We ran HSE06 on r2SCAN geometries on an In atom (bonded to 5 O and 1 H; to 6 O without the defect; 2.16 Å from the defect) at an O vacancy holding one H (charge +1; as H on metal; the missing O was bonded to 1 In, 1 Ga and 1 Zn; nearest metals Zn at 1.9 Å, Ga at 2.0 Å, In at 2.2 Å, Ga at 2.6 Å and Ga at 2.9 Å) in InGaZnO4 with an amorphous structure (remark: such values missed their lab check, which had only other elements; a learned potential made the glass) and found that its ¹¹⁵In NMR quadrupolar coupling parameter C_Q is 317 MHz.
We ran r²SCAN on an In atom (bonded to 5 O; to 6 O without the defect; 3.66 Å from the defect) at interstitial H (charge -1; as H on metal; nearest metals In at 1.8 Å, Ga at 2.0 Å, Ga at 2.6 Å, Zn at 2.8 Å and In at 3.4 Å) in amorphous indium gallium zinc oxide with an atomic ratio of In:Ga:Zn = 5:1:3 (remark: such values missed their lab check, which had only other elements; a learned potential made the glass; usually not the lowest form at this charge; the sign means little, as η is near 1) and found that its ¹¹⁵In NMR quadrupolar coupling parameter C_Q is -167 MHz and its quadrupole asymmetry parameter η is 0.90.
When an In atom (bonded to 6 O; 3.67 Å from the defect) at an O vacancy (charge +2; the missing O was bonded to 4 In; nearest metals In at 2.3 Å, In at 2.3 Å, In at 2.6 Å, In at 2.6 Å and In at 3.3 Å) in amorphous indium gallium zinc oxide with an atomic ratio of In:Ga:Zn = 4:2:3 is calculated with LAK on r2SCAN geometries (remark: such values missed their lab check, which had only other elements; a learned potential made the glass), the ¹¹⁵In NMR quadrupolar coupling parameter C_Q is -282 MHz.
When an In atom (bonded to 6 O at 2.11 to 2.43 Å) in amorphous oxide of In and Ga in the atomic ratio 3:1 (quenched structure 1, no defects) is calculated with HSE06 on r2SCAN geometries (remark: such values missed their lab check, which had only other elements; a learned potential made the glass; the sign means little, as η is near 1), the ¹¹⁵In NMR quadrupolar coupling parameter C_Q is -196 MHz.